bare tetragonal SrTiO3(001), SrO-ended, ordered monolayer of the amine C8H19N (R-NH2 → RNH2*, R = octyl) | optB88-vdW on rev-vdW-DF2 geometries (remark: not checked against measurements; a small difference, which magnifies errors) | incremental reaction energy per added molecule (3.30 → 4.95 nm⁻², negative if exothermic): -1.8 eV
bare rutile TiO2(110), ordered monolayer of the phosphonic acid C11H25O4P (R-PO(OH)2 → RPO3H* + H*, R = 11-hydroxyundecyl, H* on a surface anion) | BEEF-vdW on rev-vdW-DF2 geometries (remark: not checked against measurements; sensitive to the slab's thickness; a small difference, which magnifies errors; at one density or more, protons moved, so the layer isn't quite the equation's product) | incremental reaction energy per added molecule (2.61 → 3.49 nm⁻², negative if exothermic): -2.1 eV
reaction Ni(acac)2(g) + 23 O3(g) → Ni(s) + 10 CO2(g) + 23 O2(g) + 7 H2O(g), acac: acetylacetonate | optB88-vdW//rev-vdW-DF2 (remark: this method missed its lab check, putting depositions too far uphill) | ΔE_rxn (electronic): -78.29 eV | ΔG_rxn (200 °C, each gas at 1 bar): -89.03 eV | ΔG_rxn (300 °C, each gas at 1 bar): -91.32 eV | ΔG_rxn (400 °C, each gas at 1 bar): -93.56 eV
the reaction SiH2(CH3)2* → SiH2CH3* + CH3* on Pt(111) | r2SCAN+rVV10//rev-vdW-DF2 (remark: the same calculation in rev-vdW-DF2 missed its lab check; the path may rise further; it probably has a faster way to split; only an estimate, as no saddle converged; a reactant or product has no intact minimum; further bonds break past the saddle) | energy of the activated complex relative to the reactant in the gas phase: -0.36 eV
carbon (C) (space group No. 227), N_C-Sn_C pair, charge +1, atom: C with 1 N at 1.51 Å and 3 C at 1.51 to 1.57 Å, 1.5 Å from the defect | r2SCAN ΔSCF (remark: such values missed their lab check; one k-point can split like atoms by about 0.3 eV) | C 1s core-electron binding energy shift (ΔCEBE) relative to the pristine lattice: 2.23 eV | initial-state contribution to the C 1s core-level shift relative to the perfect crystal: 2.28 eV | ΔEB(C 1s) due to final-state effects (vs. the pristine host): -0.05 eV
rhombohedral LaAlO3 (space group R-3c), Ga on La's site | r2SCAN with HSE06 band edges (remark: r2SCAN misplaces the host's 4f levels; the host's gap may be too narrow) | (0/2−) transition level above the valence band: 3.25 eV | (0/2−) transition level below the conduction band: 2.07 eV
gallium(III) nitride (GaN), As_N-Fe_Ga pair, lowest-energy configuration for each charge state | DFT-HSE06 (remark: not checked against measurements) | (0/−) acceptor level above the valence band: 2.65 eV | dε(0/-1)/dP, referenced to the VBM: 8 meV/GPa | rate of change with pressure of EC − ET for the (0/-1) level: 30 meV/GPa
V_O–2H complex in low-density a-InGaZnO4 (4.75 g/cm³), site mean | HSE06 (relaxed in HSE06) (remark: a learned potential made the glass; not checked against measurements; the RPA puts such levels lower in energy) | (2+/0) transition level below the conduction band: -0.09 eV | +2/0 defect level depth below the conduction band edge (positive = below EC), after any hop to a lower-energy site in each charge state: -0.07 eV
aqueous Ge–Si cleavage intermediate of Ge(SiH3)3-SiH3 (cluster model for SiGe) with NH2O⁻ as the attacking species, 3 further explicit waters, etchant at 1 mol/L, direct path with no adduct; at this point: with the bond broken and a new group on the center | B3LYP-D4/C-PCM | Ge(central)–Si(leaving) bond length: 3.865 Å | new Ge–O bond length: 1.888 Å | angle between the newly formed bond and the leaving-group bond: 177 degrees
unsupported (001) nanosheet of 6 cation layers taken from the θ polymorph of Al2O3 (C2/m), indexed using lattice parameters 11.8, 2.9 and 5.6 Å, 2×1 simulation cell, 2 HCl per 34 Å² added to each of the two surfaces | PBEsol on r2SCAN+rVV10 geometries (remark: not checked against measurements) | average adsorption energy E_ads per HCl molecule, referenced to the clean slab (negative if favourable): -2.109 eV
0.25 ML O(hcp)/Ru(0001)-(2×2), C atom (in C7H9Ru; bonded to H, 2 C and Ru; one of 4 alike) of the adsorbed product of the step Ru(EtCp)2 → Ru(EtCp)* + EtCp*, at a coverage of 0.99/nm² | PBEsol ΔSCF on r2SCAN+rVV10 geometries (remark: not checked against measurements; the product may have lower forms) | core-level C 1s binding-energy shift (relative to C bonded to H, 2 C and Ru in gaseous Ru(EtCp)2, the lower in binding energy of 2 such, after adding the adsorbate-free surface's work function): 0.25 eV
a bilayer of α-In2Se3-type Al2Se3 (fourfold side down) on α-In2Se3-type Al2Se3 (fourfold side up) in AcBbA CbBaC stacking, sites lettered from the bottom, anions in capitals | DFT (LDA) (remark: not checked against measurements) | energy relative to AcBbA BaAcB stacking: -1.20 meV per unit cell | spacing of the atomic planes bounding the van der Waals gap: 3.174 Å | interlayer shear mode frequency in the rigid-layer approximation: 13.7 1/cm | layer-breathing mode (LBM) frequency for rigid layers: 24.6 1/cm
polar orthorhombic (Pca21) Hf0.5Zr0.5O2 with Y on 12.5% of the cation sites and Mo on 6.25% of the cation sites, stress-free, one quasi-random Hf13Zr13Y4Mo2O64 cell, single domain, axis 1 the long one and 3 along the polarization as counted from fluorite | DFT-r2SCAN (remark: not checked against measurements) | stiffness tensor element c11: 277 GPa | stiffness tensor element c22: 353 GPa | stiffness tensor element c33: 353 GPa | stiffness tensor element c23: 114 GPa | stiffness tensor element c13: 79 GPa | stiffness tensor element c12: 106 GPa
TS1 for aqueous acid hydrolysis of the Si-N bond in the silicon nitride cluster Si(OH)3-NHSiH3 with H3O⁺, 1 further explicit water, etchant at 1 mol/L, associative path; at this point: Si-O forms | B3LYP-D4/C-PCM | Si(central)–N(leaving) bond length: 1.864 Å | imag. freq. (abs. value): 103 1/cm | interatomic distance r(Si-O) for the developing bond: 2.384 Å | angle between the forming bond and the leaving-group bond: 178 degrees
HCOOH on CO-precovered Ir(111) (7.8 CO/nm²), cell cross-section 1.03 nm^2 | rev-vdW-DF2 (remark: this method missed its lab check on clean surfaces) | energy of adsorption (negative = exothermic): -0.51 eV | change in adsorbate binding energy from the clean surface (positive = weakened, negative = strengthened): 0.23 eV
a-HfO2/a-InGaZn4O7 stack, O atom (bonded to 1 Zn at 1.95 Å and 2 Hf at 2.05 to 2.16 Å; 4.1 Å from the defect's centre; at the interface) at an O vacancy with added 2 H (charge +4; 1.2 Å into the amorphous InGaZn4O7 from the interface) in a stack | PBEsol ΔSCF on HSE06 geometries (remark: atoms' shifts narrowly missed their lab check; one small model of the interface; includes a wider rearrangement of the stack; the passivant doesn't stay bonded at the defect) | core-level O 1s binding-energy shift (relative to the mean line inside the atom's own layer without the defect): -0.22 eV | initial-state part of the O 1s shift (relative to the mean line inside the atom's own layer without the defect): -0.36 eV | final-state (screening) part of the O 1s shift (relative to the mean line inside the atom's own layer without the defect): 0.14 eV
bare TiN(100), surface Ti atom (bonded to 5 N, and to O of the adsorbate; 0.2 Å above the adsorbate-free surface's top heavy atom) beside the adsorbed product of the step Ti(OiPr)4 → Ti(OiPr)3* + OiPr*, coverage 0.86 per nm² | r2SCAN ΔSCF on r2SCAN+rVV10 geometries (remark: its lab check passed, but had no case like this; not fully relaxed in its magnetic state; its calibration, in a metal, may not carry over; the product may have lower forms) | Ti 2p3/2 BE (vs. EF, one-point calibration to experiment): 454.94 eV
Br-covered ZrN(100) at a coverage of 7.2 Br atoms/nm², starting from the clean surface, reaction Br(g) → Br(surface), 0.84 nm^2 surface supercell | rev-vdW-DF2//r2SCAN+rVV10 (remark: not checked against measurements) | avg. reaction energy, zero to current coverage: -3.61 eV
zirconium disilicide (ZrSi2) (space group No. 63), (101) facet, C49 structure, axes c < a < b, 13.0 Å slab, relaxed in the 1×1 cell, a cut that shares one atomic plane's atoms between the two sides, with Si outermost on one side and Zr and Si on the other, on the side cut with Zr and Si outermost, for the Si atom 1.04 Å below the outermost atom | DFT-r2SCAN (remark: may depend on the slab's thickness) | outward displacement from the ideal bulk position: -0.86 Å | magnitude of the lateral shift from the unrelaxed bulk position: 1.50 Å | QTAIM atomic charge: -0.35 e | d_min(Si-Si): 2.386 Å
aqueous cleavage of the Si-O bond of Si-OH at a corner of the cube Si8O12, whose other corners bear H (a cluster model of SiO2) by HF, associative attack at 1 molar etchant, with 3 more water molecules included explicitly | r2SCAN-D4/SMD//B3LYP-D4 (remark: this method missed its lab check; in ωB97M-V/SMD it lies below a neighboring minimum, so is no barrier from that side) | Gibbs free energy of TS3 (Si-O bond cleavage) relative to the separated reactants at 25 °C: 46.3 kJ mol⁻¹
GaP (F-43m) with Be on 6.25% of the Ga sites (1.5×10²¹ cm⁻³), periodic array of neutral dopants, at the undoped r2SCAN lattice, no spin-orbit coupling | TASK on r2SCAN geometries (remark: not checked against measurements) | Fermi velocity relative to that of the undoped band, corrected for supercell zone folding: 0.98 | Fermi-surface spectral weight of the unfolded band: 97 % | Be character of the band at the Fermi surface: 1.5 % | replaced-atom character of the undoped band at the Fermi surface: 1.7 %
initially bare Mo(100), then modified (added N: 1.3 per nm²), recoil ejection of MoN from the surface, kick along the outward normal to the group MoN as a whole with ligands that it shared with its neighbours, which has 9 Mo-Mo and 4 N-Mo bonds to the surface and whose Mo lies 0.60 Å below the highest atom, 0.79 nm² cell at 0 K, one trajectory after a recoil of 8.047 eV | r2SCAN molecular dynamics | angle between the flight direction and the surface normal as the Mo comes clear: 41 degrees | in-plane kinetic energy of Mo on leaving the surface: 0.30 eV | slab kinetic energy as the Mo atom clears the surface: 0.91 eV | maximum slab-atom displacement d_max as the Mo clears the surface: 0.24 Å
ordered Hf0.5Zr0.5O2 (space group No. 7), Y_Zr-H_i pair, net magnetization 1 μB (q = +1), 0 μB (q = 0), metastable geometry for q = 0 | DFT-HSE06 (remark: the same atoms are lower as another defect; the host also self-traps holes; such energies were too low in their lab check) | optical ionization energy (vertical) for hole detrapping from charge +1: 1.89 eV
aqueous PAA/HF oxidation of the Si-H bond, with Si(SiH3)2(OH)-H as a cluster model of silicon, microsolvated by 3 additional waters, 1 M etchant with its components preassociated, oxidation via a stepwise route | ωB97M-V/SMD//B3LYP-D4 (remark: this method missed its lab check) | Gibbs free energy barrier at 25 °C (largest rise from the reactants or any preceding minimum): 107.7 kJ mol⁻¹ | log10 of the per-bond transition state theory rate in s⁻¹ at 25 °C with 1 M preformed etchant complex: -6.1